Simulation summary

When Zn$_{3}$Pd$_{2}$Sc$_{3}$(10$\bar{1}$0) surface (P$\bar{6}$2m) (d$_{slab}$ = 11.9 Å) is calculated with HISS+SOC (remark: doubtful: it includes the strain energy of another functional's geometry), the surface energy is 1.65 J/m2.
We ran r²SCAN+D3(BJ)-ATM on substitutional bismuth on the selenium site in a sheet of Mo2SSeTe2 (site fraction 1/6) and found that its net spin moment of the cell is 1 μB and its largest spin moment on one atom is 0.245 μB.
When In$_{2}$Au$_{4}$Sb(11$\bar{2}$0) surface (R$\bar{3}$m) (d$_{slab}$ = 3.6 Å) is calculated with r2SCAN meta-GGA, the work function is 4.62 eV.
When Li$_{4}$Rb$_{3}$KTe$_{4}$ (I4mm) is calculated with PET-OMat-S (machine-learned potential), the formation energy is -1.08 eV/atom.
We ran r²SCAN+D3(BJ) on the (11-20) surface of Ca2LaZn2Ga2 (R-3m) (4.4 Å film) and found that its density of states within about 0.2 eV of the Fermi level is 0.698 states/eV per atom.
When an atomically thin sheet of Cr$_{2}$MnO$_{8}$ is calculated with HSE12, the calculated widest gap near the Fermi level is 3.369 eV, the calculated gap between filled and empty levels is 3.369 eV and the largest spin moment on one atom is 2.720 μB.
When the (10-11) surface of WN2 (P6422) (11.9 Å film) is calculated with HSE06 hybrid DFT, the ionization energy is 5.15 eV.
We ran PET-OMat-S (machine-learned potential) on Na replacing Ge (NaGe) (site 1 of 3) in triclinic CaGe$_{2}$O$_{5}$ (1 of 8 replaced) and found that its substitution energy is 6.04 eV.
When InBNP (Cm) is calculated with r2SCAN meta-GGA, the density of states within about 0.2 eV of the Fermi level is 0.221 states/eV per atom.
We ran GGA-PBEsol on SnHf$_{8}$(100) surface (I4/mmm) (d$_{slab}$ = 14.2 Å) and found that its surface energy is 2.16 J/m2.
We ran GGA-PBEsol on Pt3Si (Pnma) and found that its density of states within about 0.4 eV of the Fermi level is 0.292 states/eV per atom.
We ran DFT-LDA on Ge replacing B (GeB) (site 1 of 4) in Al$_{3}$B$_{4}$N$_{6}$As (R3m) (dopant: Ge, 25%) and found that its density of states within about 0.4 eV of the Fermi level is 0.170 states/eV per atom.